r2SCAN+rVV10 predicts that C$_{13}$H$_{16}$N$_4$OS (P-1) has an effective mass of electrons of 12.00 m₀.